DFT results

formula  symmetry  case  method  remark  result
ordered Ge₂.₅Si₀.₅N₄  #6  neutral Ge vacancy (site 3 of 5), 28-atom cell, chemical potentials of the pure elements  DFT-r2SCAN  doubtful: it includes the strain energy of another functional's geometry  defect formation energy 9.32 eV
carbon(110) surface  #227  slab thickness 10.1 Å, H-passivated  HSE06@PBE  -  electron affinity 0.80 eV